DFT results

Q: What does DFT-PBE give for CrTiN2 (chromium titanium nitride) [P4/mmm]?
A: The site magnetic moment (max.) is 2.01 Bohr magnetons, the net magnetization is 0.00 T, the magnitude of the spin polarisation of the Fermi-level density of states is 0.0 % and the E(lowest non-FM order) − E(FM) is -53 meV per magnetic atom.

Q: What does DFT-PBE give for intermetallic LiSc2Al [Fm-3m]?
A: The formation energy is -0.23 eV atom⁻¹.

Q: What does a test of r2SCAN+U's magnetic order (no splitting calculated) give for K4MgCr2F11 (potassium magnesium chromium fluoride) [P4/mmm]?
A: The average altermagnetic splitting ⟨ΔE⟩ from HSE06 is 0.000 eV.

Q: What does DFT-HSE06 give for Li2ZrF6 (lithium zirconium fluoride) [P-31m]?
A: The formation energy is -3.58 eV atom⁻¹.

Q: What does DFT-r2SCAN give for HgNi2SbTe2 [P63/mmc]?
A: The net magnetization is 0.00 μB per atom.

Q: What does r2SCAN+U+rVV10 give for Mn(BF4)F [Cmc21]?
A: The computed smallest direct band-gap energy Eg,dir is 5.41 eV.

Q: What does DFT-r2SCAN give for intermetallic RhBeAl [Pnma]?
A: The formation energy is -0.62 eV atom⁻¹.

Task: estimate the GW (G0W0 from HSE06) result for Ta4O7Cl5 [Cmmm] (start: HSE06).
Answer: computed bandgap energy 2.96 eV

Task: estimate the r2SCAN+U result for RbCuCoF7 (rubidium copper cobalt fluoride) [Imma].
Answer: site magnetic moment (max.) 2.98 Bohr magnetons, net magnetization 0.16 T and E(lowest non-FM order) − E(FM) -120 meV per magnetic atom

Task: estimate the r2SCAN+U result for ZnMnFeF6 (zinc manganese iron fluoride) [P42nm].
Answer: site magnetic moment (max.) 4.23 Bohr magnetons, net magnetization 0.00 T and E(lowest non-FM order) − E(FM) -9 meV per magnetic atom

Q: What does r2SCAN+rVV10 give for NiVCl6 (nickel vanadium chloride) [R-3]?
A: The computed smallest direct band-gap energy Eg,dir is 0.58 eV.

Task: estimate the DFT-PBE result for BaTaO2N [Pmc21].
Answer: net magnetization 0.00 μB per atom

Q: What does DFT-PBEsol give for Bi2Ru2O7 [Fd-3m]?
A: The average volume per atom is 12.2 Å³ per atom.

Q: What does DFT-r2SCAN give for IrOsSbTe3 [P21]?
A: The average volume per atom is 22.3 Å³ per atom.

Task: estimate the PBEsol+U+V (U and V by linear response) result for KFeS2 (potassium iron sulfide) [P21/c] (element: Fe).
Answer: highest PBEsol+U+V on-site magnetic moment 3.51 Bohr magnetons

Q: What does DFT-HSE06 give for Cs2NaSbBr6 [Fm-3m]?
A: The computed smallest direct band-gap energy Eg,dir is 3.41 eV.

Q: What does r2SCAN linear response give for LiCoPdF6 (lithium cobalt palladium fluoride) [R3] (transition: Curie)?
A: The linear-response Curie–Weiss temperature ΘCW is -353 K, the spin-wave bandwidth (linear response) is 203 meV and the spin-wave stiffness D from linear response is 868 meV Å².

Q: What does DFT-PBE give for Zr3GeB4 [P-6m2]?
A: The shear modulus G is 141.3 GPa and the Young's modulus is 338 GPa.

Q: What does DFT-HSE06 give for Y2Cu2TeSe3 [Cm]?
A: The net magnetization is 0.00 μB per atom.

Task: estimate the r2SCAN+rVV10 result for InTaS2 (indium tantalum sulfide) [P-6m2].
Answer: average volume per atom 20.5 Å³ per atom

Q: What does DFT-r2SCAN give for intermetallic TaNbOs [I4mm]?
A: The ρ is 15.44 g/cm^3, the cohesive energy is 7.79 eV atom⁻¹ and the density of states at the Fermi level is 0.63 per eV per atom.

Q: What does r2SCAN+rVV10 give for CsKGe2Cl6 [Fm-3m]?
A: The formation energy is -1.52 eV atom⁻¹.

Task: estimate the DFT-r2SCAN result for intermetallic Ca2CoNi2Rh [C2/m].
Answer: site magnetic moment (max.) 1.83 Bohr magnetons, net magnetization 0.27 T, magnitude of the spin polarisation of the Fermi-level density of states 26 % and E(lowest non-FM order) − E(FM) 42 meV per magnetic atom

Task: estimate the PBEsol, at 300 K with vibrations result for HfIrAl [Pnma].
Answer: finite-temperature volume V at 300 K (DFT-PBEsol, vibrations included) 16.93 Å³ per atom

Q: What does a fit to the RPA's screening (on r2SCAN's bands) give for Ca3Ga2P4 (calcium gallium phosphide) [Pnnm]?
A: The inverse screening radius is 1.23 Å⁻¹.

Q: What does PET-MAD, on a structure that it relaxed and DFT didn't give for the (01-12) face of Ba2ZnWO6 (barium zinc tungsten oxide) [R-3m]?
A: The MLIP adsorption energy E_ads of H at the MLIP-relaxed geometry is -0.74 eV.

Task: estimate the DFT-PBE result for RbAuCl3 [I4/mmm].
Answer: formation energy -1.06 eV atom⁻¹

Task: estimate the RPBE against the same structure result for OsO2 (osmium oxide) [I4/m] (compare: structure).
Answer: RPBE energy above the lower-energy polymorph in the attempt's report 60 meV atom⁻¹

Q: What does DFT-r2SCAN give for β-Y2Si2O7 [C2/m]?
A: The net magnetization is 0.00 μB per atom.

Task: estimate the DFT-r2SCAN result for LiMnP [Imma].
Answer: ρ 3.18 g/cm^3, E_hull (compound itself excluded from the hull) 16 meV atom⁻¹ and cohesive energy 3.48 eV atom⁻¹
In experiments on LiMnP (LiMnP type, P4/nmm), the density is 3.05 g/cm³ (measured density).

Task: estimate the DFT-r2SCAN result for CsAs2F7 [C2/m].
Answer: ρ 3.65 g/cm^3 and cohesive energy 3.66 eV atom⁻¹

Task: estimate the DFT-r2SCAN result for intermetallic Mn2Ir2Al [I4/mmm].
Answer: ρ 12.46 g/cm^3, cohesive energy 5.50 eV atom⁻¹ and density of states at the Fermi level 0.24 per eV per atom